Computed values

We ran r²SCAN on tetragonal Na2ZnSn5 (I-42d) and found that its calculated band gap is 0.12 eV.

We ran r²SCAN+D4 on hexagonal hafnium(III) iodide (P63/mcm) and found that its density is 6.04 g/cm³, its energy above competing phases is -35 meV/atom and its states at Fermi level is 0.33 per eV per atom.

When Zn5Sb2Br4 (P321) is calculated with r²SCAN+rVV10, the volume is 34.9 Å³ per atom.

We ran r²SCAN+rVV10 on tetragonal SrAg2Br4 (I422) (remark: without LO-TO splitting) and found that its highest zone-center phonon is 167 cm⁻¹.

When orthorhombic dicesium mercury tetrabromide (Pnma) is calculated with r²SCAN+rVV10, the density is 4.76 g/cm³, the energy above competing phases is 5 meV/atom and the cohesive energy is 2.61 eV/atom.

When monoclinic Sr(BF4)(HF2) (P2) (gap: G0W0) is calculated with the Bethe-Salpeter equation (on r²SCAN's bands), the binding energy of the lowest singlet exciton by the Bethe-Salpeter equation is 1.842 eV, the height of the first bright exciton above the lowest singlet is 0.000 meV, the separation of the lowest singlet from the first that isn't dark is 0.000 meV, the total oscillator strength of the first bright exciton is 0.25 per nm³, the best-polarised oscillator strength of the first bright exciton is 0.8 per nm³ and the height of the lowest singlet exciton above the lowest triplet is 112.5 meV.

We ran r²SCAN, from the optical spectrum on cubic Li2PtSi (F-43m) and found that its plasma energy of the free electrons is 7.73 eV.

We ran r²SCAN on Li2ThN2 (P-3) and found that its hole mass in the heaviest direction is 1.09 mₑ, its holes' distance to the next band at their edge is 0.09 eV, its electrons' least distance to the next band, among the states near their edge is 0.00 eV, its holes' least distance to the next band, among the states near their edge is 0.07 eV, its distance from the electrons' edge to the other spin's is 0.00 eV and its distance from the holes' edge to the other spin's is 0.00 eV.

We ran r²SCAN, from the optical spectrum on tetragonal SrRhGe3 (I4mm) and found that its plasma energy of the free electrons is 4.23 eV.

We ran r²SCAN on orthorhombic KLiPtS3 (Cmcm) and found that its volume is 19.9 Å³ per atom.

We ran derived from r²SCAN and from harmonic phonons (PBEsol) on O3-NaScO2 (R-3m) and found that its harmonic heat capacity per volume at 298 K by PBEsol is 2.87 MJ/(m³·K).

We ran r²SCAN+rVV10 on rhombohedral LiSbTe2 (R-3m) and found that its density is 5.68 g/cm³, its energy above competing phases is 21 meV/atom and its cohesive energy is 2.86 eV/atom.